Relaxed structures from a DFT study of interstitial Zn at the As core of the perfect 60° dislocation in GaAs (F-43m)

They can include metastable forms and reference structures, such as a clean host or a free molecule. Learned potentials proposed many of the starting structures, and made any amorphous part.

The defect in the dipole's cell (As288Ga288Zn, charge -2), relaxed in r2SCAN:
577
Lattice="18.9511 -19.7375 -0.8986 22.6495 19.7375 0.508 0 0 16.0337" pbc="T T T"
As 24.843 -0.439 -0.211
As 23.036 -3.718 0.036
Ga 18.354 -2.885 0.033
Ga 25.338 -2.876 0.031
As 16.117 -3.761 0.133
As 11.181 -0.803 0.117
As 20.612 -16.873 0.187
Ga 22.992 -16.043 0.174
As 23.188 -13.574 0.216
Ga 25.561 -12.785 0.229
As 25.615 -10.286 0.224
Ga 20.94 -9.464 0.221
As 20.89 -7.003 0.176
As 27.963 -6.92 0.209
Ga 16.278 -6.198 0.242
Ga 23.196 -6.182 0.151
As 30.342 -3.439 0.195
Ga 16.113 -16.038 0.257
As 16.277 -13.585 0.319
Ga 18.586 -12.752 0.256
As 18.634 -10.298 0.268
Ga 27.962 -9.44 0.263
Ga 30.304 -5.999 0.275
Ga 14.072 -9.462 0.396
As 14.011 -7.038 0.416
Ga 11.644 -3.153 0.413
As 11.787 -10.275 0.511
Ga 32.869 -2.742 0.493
Ga 9.463 -6.381 0.615
As 40.393 -0.444 0.648
As 7.149 -7.059 0.712
As 9.432 -4.004 0.729
As 33.493 -0.318 0.736
Ga 35.899 0.446 0.686
Ga 5.106 -2.881 0.84
As 36.452 2.868 0.831
As 5.42 -0.446 0.934
Ga 1.162 0.433 1.026
Ga 7.713 0.387 0.95
As 8.585 2.701 1.004
Ga 32.139 3.978 1.005
Ga 34.447 7.056 0.957
As 29.904 3.119 1.143
As 32.134 6.367 1.056
Ga 27.562 7.076 1.235
As 27.519 9.493 1.25
Ga 29.811 10.277 1.154
As 11.316 5.854 1.256
Ga 13.56 6.901 1.336
As 13.659 9.437 1.279
Ga 15.992 10.267 1.349
Ga 22.967 10.275 1.344
Ga 25.309 13.578 1.323
Ga 25.454 3.742 1.414
As 18.417 6.149 1.416
As 25.317 6.186 1.351
Ga 20.715 6.978 1.405
As 20.668 9.44 1.374
As 23.01 12.729 1.368
As 16.059 12.758 1.351
Ga 18.414 13.554 1.39
As 18.605 16.019 1.449
As 25.449 16.023 1.39
Ga 11.294 2.385 1.496
As 16.301 2.837 1.524
As 23.226 2.856 1.514
Ga 18.587 3.68 1.512
Ga 20.976 16.858 1.452
As 14.463 -0.522 1.599
Ga 16.705 0.384 1.713
Ga 23.643 0.418 1.749
As 21.396 -0.448 1.777
As 28.283 -0.358 1.779
Ga 21.814 -2.889 2.009
As 19.54 -3.723 2.054
As 26.616 -3.66 2.078
Ga 14.946 -2.905 2.109
Ga 28.957 -2.773 2.129
Ga 30.27 0.912 2.063
As 17.183 -16.89 2.247
Ga 19.521 -16.034 2.206
Ga 22.048 -12.75 2.224
As 22.103 -10.281 2.224
Ga 24.437 -9.465 2.218
As 17.435 -7.021 2.24
As 24.401 -6.986 2.169
Ga 19.713 -6.177 2.171
Ga 26.726 -6.142 2.193
As 19.712 -13.576 2.251
Ga 15.185 -12.726 2.338
As 29.114 -10.302 2.288
Ga 17.495 -9.464 2.276
As 31.478 -6.888 2.311
Zn 10.759 0.145 2.328
As 15.206 -10.293 2.375
Ga 12.866 -6.209 2.442
Ga 10.644 -9.493 2.538
Ga 33.85 -6.125 2.452
As 12.743 -3.782 2.467
As 34.007 -3.638 2.504
As 10.615 -7.093 2.602
Ga 36.438 -2.865 2.562
Ga 6.048 -6.217 2.736
Ga 8.397 -3.066 2.748
As 36.95 -0.434 2.679
Ga 39.329 0.416 2.665
As 6.111 -3.801 2.819
Ga 32.567 0.736 2.784
As 8.595 -0.684 2.876
Ga 35.459 3.796 2.855
As 35.541 6.218 2.937
As 2.227 -0.424 3.03
As 33.17 3.092 2.977
Ga 4.612 0.422 3.064
As 5.155 2.849 3.082
Ga 7.599 3.6 3.056
As 7.775 6.101 3.129
Ga 10.177 6.905 3.129
Ga 31.001 7.131 3.083
As 30.971 9.533 3.139
Ga 28.763 3.916 3.164
As 28.723 6.323 3.223
As 14.918 6.169 3.347
As 24.109 9.452 3.343
Ga 12.486 10.314 3.253
Ga 26.387 10.301 3.271
As 26.405 12.73 3.313
As 12.951 2.746 3.433
As 26.606 2.917 3.425
As 21.891 6.158 3.416
Ga 17.227 6.992 3.403
Ga 24.164 7.005 3.36
As 17.195 9.465 3.361
Ga 19.515 10.275 3.379
As 19.57 12.737 3.392
Ga 21.895 13.566 3.386
As 22.079 16.021 3.448
Ga 24.411 16.884 3.425
Ga 15.158 3.704 3.541
Ga 22.059 3.702 3.506
As 19.797 2.856 3.55
Ga 13.533 0.311 3.686
Ga 20.197 0.408 3.74
Ga 27.055 0.501 3.731
As 17.948 -0.447 3.773
As 24.841 -0.434 3.798
As 23.033 -3.714 4.042
Ga 18.359 -2.88 4.04
Ga 25.335 -2.873 4.038
As 16.121 -3.751 4.128
As 20.618 -16.872 4.203
Ga 23.001 -16.041 4.191
As 23.195 -13.572 4.226
Ga 25.572 -12.786 4.224
As 25.615 -10.288 4.232
Ga 20.94 -9.462 4.226
As 20.888 -7.001 4.18
As 27.962 -6.923 4.223
Ga 16.284 -6.187 4.241
Ga 23.195 -6.179 4.158
As 30.339 -3.438 4.204
Ga 16.113 -16.037 4.265
As 16.277 -13.583 4.326
Ga 18.585 -12.748 4.262
As 18.633 -10.293 4.272
Ga 27.96 -9.446 4.276
Ga 30.302 -5.999 4.285
Ga 14.076 -9.465 4.39
As 14.022 -7.043 4.405
As 11.79 -10.273 4.514
Ga 11.694 -2.853 4.529
Ga 32.867 -2.742 4.501
Ga 9.493 -6.265 4.621
As 11.441 -0.437 4.63
As 7.183 -7.007 4.717
As 9.499 -3.864 4.718
As 40.395 -0.442 4.661
As 33.491 -0.318 4.743
Ga 35.898 0.446 4.694
As 36.451 2.869 4.838
Ga 5.167 -2.846 4.858
As 5.738 -0.446 5.045
Ga 8.241 0.345 5.025
Ga 1.163 0.432 5.04
As 8.866 2.768 5.049
Ga 32.136 3.98 5.012
Ga 34.446 7.058 4.962
As 29.902 3.121 5.15
As 32.134 6.369 5.063
Ga 11.442 3.555 5.218
As 11.322 6.067 5.205
Ga 27.572 7.094 5.246
Ga 29.831 10.319 5.164
Ga 13.674 6.919 5.329
As 13.664 9.446 5.283
As 27.537 9.516 5.258
Ga 25.329 13.593 5.338
Ga 25.459 3.751 5.426
As 18.43 6.165 5.424
As 25.326 6.197 5.361
Ga 20.725 6.993 5.418
As 20.677 9.453 5.384
Ga 16.002 10.269 5.358
Ga 22.977 10.287 5.356
As 23.026 12.741 5.381
As 16.061 12.759 5.362
Ga 18.417 13.554 5.402
As 25.497 16.041 5.41
As 23.231 2.863 5.529
As 18.607 16.019 5.461
Ga 20.979 16.859 5.465
As 16.387 2.831 5.554
Ga 18.643 3.705 5.561
As 14.724 -0.531 5.73
As 21.395 -0.443 5.794
As 28.282 -0.358 5.786
Ga 16.897 0.404 5.827
Ga 23.643 0.422 5.761
Ga 21.816 -2.884 6.019
As 19.545 -3.725 6.061
As 26.615 -3.66 6.086
Ga 28.955 -2.774 6.138
Ga 30.267 0.913 6.066
Ga 19.521 -16.029 6.212
Ga 22.049 -12.744 6.229
As 22.101 -10.277 6.231
Ga 24.435 -9.466 6.226
As 17.435 -7.017 6.243
As 24.4 -6.987 6.176
Ga 19.714 -6.176 6.176
Ga 26.724 -6.143 6.203
Ga 15.012 -2.933 6.16
As 17.183 -16.888 6.255
As 19.712 -13.572 6.257
Ga 15.183 -12.722 6.342
As 29.122 -10.33 6.301
Ga 17.493 -9.459 6.279
As 31.475 -6.897 6.32
As 15.204 -10.289 6.377
Ga 12.893 -6.246 6.435
As 12.806 -3.838 6.439
Ga 10.643 -9.483 6.535
Ga 33.848 -6.129 6.462
As 34.003 -3.641 6.511
As 10.621 -7.081 6.59
Ga 36.434 -2.866 6.57
Ga 6.08 -6.194 6.749
As 36.947 -0.434 6.686
Ga 12.66 0.278 6.735
Ga 39.327 0.417 6.673
As 6.16 -3.769 6.842
Ga 8.463 -3.073 6.791
Ga 32.562 0.737 6.788
Ga 35.454 3.798 6.859
As 35.54 6.22 6.942
As 2.251 -0.423 7.029
Ga 4.644 0.419 7.027
As 33.166 3.092 6.983
As 9.065 -0.722 7.101
As 5.208 2.848 7.073
Ga 7.682 3.598 7.067
As 7.772 6.096 7.141
Ga 31.002 7.134 7.09
As 30.973 9.536 7.145
As 12.623 2.728 7.243
Ga 28.765 3.917 7.173
As 28.725 6.325 7.232
Ga 10.158 6.87 7.224
Ga 12.491 10.303 7.268
Ga 26.4 10.316 7.279
As 26.43 12.748 7.324
As 26.609 2.919 7.436
As 14.877 6.077 7.367
As 21.898 6.164 7.427
Ga 17.2 6.939 7.413
Ga 24.171 7.014 7.371
As 17.174 9.426 7.371
As 24.12 9.462 7.352
Ga 19.5 10.252 7.388
As 19.563 12.721 7.402
Ga 21.891 13.559 7.395
Ga 24.421 16.885 7.429
Ga 15.001 3.569 7.452
Ga 22.079 3.709 7.532
As 22.084 16.016 7.456
As 19.826 2.851 7.582
Ga 27.058 0.502 7.739
As 24.845 -0.433 7.809
Ga 20.251 0.408 7.798
As 18.023 -0.458 7.864
As 23.036 -3.714 8.049
Ga 25.337 -2.871 8.048
Ga 18.379 -2.899 8.061
As 20.634 -16.868 8.2
Ga 23.028 -16.04 8.181
As 23.194 -13.57 8.23
Ga 25.568 -12.787 8.244
As 25.614 -10.29 8.24
Ga 20.936 -9.456 8.231
As 20.888 -6.997 8.187
As 27.962 -6.934 8.229
Ga 23.194 -6.177 8.164
As 16.146 -3.774 8.181
As 30.336 -3.445 8.211
Ga 16.1 -16.034 8.263
As 16.274 -13.582 8.328
Ga 18.582 -12.742 8.264
As 18.631 -10.289 8.275
Ga 27.962 -9.46 8.289
Ga 16.296 -6.201 8.26
Ga 30.3 -6.007 8.294
Ga 14.079 -9.474 8.401
As 14.032 -7.057 8.417
As 11.202 -0.61 8.409
As 11.788 -10.271 8.515
Ga 11.702 -2.994 8.456
Ga 32.861 -2.745 8.508
Ga 9.49 -6.342 8.634
As 7.174 -7.034 8.729
As 9.505 -3.961 8.746
As 40.402 -0.442 8.662
As 33.479 -0.32 8.748
Ga 35.883 0.446 8.695
As 36.442 2.868 8.841
Ga 5.169 -2.855 8.872
Ga 1.178 0.435 9.034
Ga 32.139 3.979 9.019
Ga 34.446 7.06 8.966
As 5.697 -0.439 9.05
Ga 8.13 0.336 9.066
As 8.808 2.741 9.119
As 32.135 6.368 9.069
As 29.905 3.118 9.158
Ga 29.823 10.297 9.174
Ga 11.363 3.387 9.28
As 11.319 5.962 9.259
Ga 13.652 6.884 9.346
Ga 27.569 7.087 9.255
As 13.655 9.418 9.294
As 27.531 9.506 9.268
Ga 25.329 13.589 9.344
Ga 25.465 3.749 9.44
As 18.402 6.126 9.433
As 25.324 6.194 9.371
Ga 20.705 6.968 9.423
As 20.665 9.433 9.392
Ga 15.994 10.252 9.366
Ga 22.969 10.276 9.363
As 16.055 12.746 9.369
As 23.023 12.733 9.388
Ga 18.412 13.547 9.408
As 25.497 16.039 9.418
As 14.447 -0.646 9.516
As 16.248 2.777 9.52
As 23.241 2.858 9.547
Ga 18.545 3.652 9.532
As 18.604 16.014 9.465
Ga 20.977 16.858 9.467
As 21.431 -0.452 9.829
As 28.284 -0.359 9.794
Ga 16.639 0.308 9.757
Ga 23.669 0.421 9.787
Ga 21.829 -2.895 10.037
As 19.558 -3.733 10.083
As 26.617 -3.662 10.093
Ga 28.956 -2.774 10.147
Ga 30.27 0.912 10.08
As 17.169 -16.886 10.25
Ga 19.502 -16.022 10.196
Ga 22.042 -12.735 10.232
As 22.097 -10.27 10.235
Ga 24.431 -9.459 10.232
As 24.398 -6.982 10.181
Ga 19.721 -6.183 10.193
Ga 26.725 -6.144 10.209
Ga 14.985 -2.914 10.186
As 19.706 -13.566 10.258
As 29.12 -10.346 10.313
Ga 17.498 -9.472 10.292
As 17.445 -7.033 10.258
As 31.472 -6.907 10.327
Ga 15.186 -12.733 10.35
As 15.21 -10.304 10.384
Ga 12.881 -6.264 10.437
As 12.786 -3.86 10.444
Ga 10.644 -9.513 10.548
Ga 33.844 -6.136 10.469
As 33.998 -3.646 10.516
As 10.62 -7.118 10.61
Ga 36.427 -2.87 10.572
As 36.931 -0.435 10.684
Ga 39.303 0.421 10.659
Ga 6.076 -6.202 10.756
Ga 8.471 -3.09 10.789
Ga 32.566 0.737 10.801
As 6.162 -3.773 10.852
Ga 35.457 3.797 10.867
As 35.54 6.219 10.948
As 2.242 -0.422 11.032
Ga 4.631 0.429 11.05
As 33.169 3.091 10.992
As 9.063 -0.728 11.093
As 5.18 2.857 11.092
Ga 7.643 3.605 11.126
Ga 31.001 7.123 11.098
Ga 28.77 3.911 11.183
As 7.76 6.099 11.162
As 28.724 6.317 11.241
As 30.97 9.522 11.154
As 12.668 2.647 11.35
Ga 10.153 6.847 11.255
Ga 12.487 10.289 11.281
Ga 26.393 10.308 11.287
As 26.426 12.742 11.332
Ga 13.206 0.157 11.416
As 26.615 2.912 11.446
As 14.874 6.091 11.384
As 21.883 6.152 11.433
Ga 17.197 6.94 11.422
Ga 24.159 7.004 11.377
As 17.172 9.424 11.381
As 24.112 9.454 11.359
Ga 19.498 10.25 11.395
As 19.561 12.718 11.408
Ga 21.889 13.556 11.4
Ga 24.414 16.884 11.433
Ga 14.979 3.597 11.474
Ga 22.04 3.695 11.523
As 22.079 16.014 11.46
As 19.77 2.84 11.564
As 17.934 -0.469 11.789
As 24.859 -0.439 11.827
Ga 20.182 0.396 11.768
Ga 27.069 0.498 11.755
As 23.043 -3.721 12.066
Ga 18.363 -2.897 12.065
Ga 25.344 -2.877 12.06
As 20.581 -16.868 12.188
Ga 22.948 -16.016 12.166
As 23.183 -13.555 12.232
As 25.609 -10.273 12.243
Ga 20.939 -9.464 12.247
As 20.891 -7.005 12.204
As 27.963 -6.93 12.234
Ga 23.198 -6.184 12.179
As 16.141 -3.8 12.168
As 30.339 -3.443 12.217
Ga 16.112 -16.036 12.278
As 16.274 -13.582 12.344
Ga 25.56 -12.765 12.261
Ga 18.583 -12.75 12.278
As 18.632 -10.296 12.293
Ga 27.963 -9.455 12.299
Ga 16.293 -6.225 12.268
Ga 30.301 -6.004 12.3
Ga 14.081 -9.495 12.405
As 14.031 -7.082 12.411
As 11.158 -0.648 12.412
As 11.79 -10.288 12.529
Ga 11.652 -3.028 12.451
Ga 32.865 -2.743 12.516
Ga 9.477 -6.367 12.641
As 7.161 -7.05 12.737
As 40.356 -0.444 12.651
Ga 35.895 0.448 12.708
As 9.469 -3.987 12.758
As 33.49 -0.318 12.759
Ga 5.152 -2.859 12.875
As 36.449 2.871 12.852
Ga 1.106 0.44 13.004
Ga 32.141 3.974 13.03
Ga 34.447 7.047 12.978
As 5.678 -0.447 13.057
Ga 8.132 0.326 13.07
As 8.779 2.741 13.15
As 32.134 6.361 13.079
As 29.908 3.113 13.169
Ga 29.815 10.283 13.179
Ga 11.354 3.404 13.333
As 11.306 5.971 13.3
Ga 27.563 7.078 13.261
As 13.65 9.417 13.31
As 27.523 9.496 13.275
Ga 25.453 3.741 13.438
As 18.399 6.133 13.445
As 25.318 6.186 13.376
Ga 13.644 6.879 13.37
Ga 20.702 6.968 13.433
As 20.663 9.432 13.4
Ga 15.989 10.249 13.377
Ga 22.965 10.273 13.37
As 16.052 12.744 13.377
As 23.017 12.73 13.394
Ga 18.407 13.544 13.414
Ga 25.322 13.583 13.35
As 25.484 16.032 13.421
As 16.244 2.81 13.543
As 23.223 2.853 13.538
Ga 18.546 3.663 13.543
As 18.594 16.011 13.469
Ga 20.961 16.853 13.467
As 14.483 -0.597 13.593
Ga 16.698 0.36 13.736
As 21.391 -0.453 13.808
As 28.292 -0.362 13.808
Ga 23.64 0.415 13.778
Ga 21.817 -2.893 14.039
As 19.544 -3.73 14.087
As 26.621 -3.662 14.103
Ga 14.962 -2.961 14.138
Ga 30.276 0.91 14.095
Ga 19.516 -16.033 14.223
Ga 22.043 -12.747 14.249
Ga 24.435 -9.465 14.248
As 24.402 -6.987 14.195
Ga 19.714 -6.182 14.201
Ga 26.727 -6.143 14.217
Ga 28.962 -2.777 14.157
As 17.18 -16.89 14.269
As 19.709 -13.576 14.273
As 22.102 -10.28 14.251
As 29.116 -10.333 14.316
Ga 17.495 -9.471 14.307
As 17.437 -7.03 14.276
As 31.475 -6.895 14.334
Ga 15.184 -12.725 14.367
As 15.202 -10.29 14.407
Ga 12.888 -6.301 14.43
As 12.774 -3.901 14.416
Ga 33.846 -6.128 14.477
As 34.004 -3.64 14.526
Ga 10.64 -9.521 14.557
As 10.615 -7.127 14.618
Ga 36.434 -2.866 14.584
As 36.947 -0.434 14.701
Ga 39.325 0.417 14.686
Ga 6.065 -6.214 14.763
Ga 8.436 -3.104 14.793
Ga 32.572 0.737 14.811
As 6.132 -3.788 14.856
Ga 35.462 3.796 14.881
As 2.138 -0.424 14.999
Ga 4.469 0.45 14.964
As 5.081 2.86 15.049
As 33.173 3.092 15.004
As 35.541 6.218 14.964
As 8.921 -0.728 15.146
Ga 7.504 3.638 15.094
Ga 30.998 7.117 15.106
Ga 28.763 3.907 15.188
As 7.76 6.121 15.154
As 28.72 6.313 15.248
As 30.965 9.516 15.162
Ga 10.183 6.857 15.338
Ga 12.48 10.304 15.293
Ga 26.389 10.303 15.294
As 26.415 12.736 15.339
Ga 13.239 0.29 15.446
As 12.655 2.688 15.423
As 26.605 2.911 15.449
As 14.863 6.104 15.415
As 21.888 6.154 15.44
Ga 17.189 6.942 15.436
Ga 24.162 7.003 15.383
As 17.171 9.426 15.391
As 24.11 9.452 15.366
Ga 19.496 10.249 15.404
As 19.555 12.717 15.415
Ga 21.88 13.553 15.406
Ga 24.386 16.875 15.429
Ga 14.98 3.614 15.525
Ga 22.053 3.697 15.526
As 22.058 16.01 15.462
As 19.789 2.848 15.565
As 17.931 -0.453 15.792
Ga 20.185 0.403 15.769
Ga 27.057 0.496 15.756
